First-principles data

With optB88-vdW//rev-vdW-DF2, we obtain for the reaction Hf(N(CH3)2)3Cp(g) + 2 SiH4(g) → HfSi2(s) + 4 C2H4(g) + 3 HCN(g) + 6 H2(g) (remark: this method missed its lab check, putting depositions too far uphill) a ΔE_elec of reaction of 7.98 eV, a Gibbs free energy of reaction at 200 °C and 1 bar partial pressure of each gas of 0.29 eV, a Gibbs free energy of reaction at 300 °C and 1 bar partial pressure of each gas of -1.10 eV and a Gibbs free energy of reaction at 400 °C and 1 bar partial pressure of each gas of -2.49 eV.
With ωB97M-V/SMD//B3LYP-D4, we obtain for the first transition state in the aqueous cleavage of the Si-N bond of Si(OH)2F-NHSiH3 (a cluster model of silicon nitride) by HO2⁻ (keeping its O-O bond) (3 further explicit waters, etchant at 1 mol/L, associative path; at this point: Si-O forms) a Wiberg bond index (WBI) for the Si-N bond to the departing group of 0.77, a net atomic charge of the silicon centre from intrinsic atomic orbitals of 1.90 e, a net atomic charge of the leaving N from IAO population analysis of -1.20 e and a Wiberg bond index (WBI) for the incipient Si–O bond of 0.19.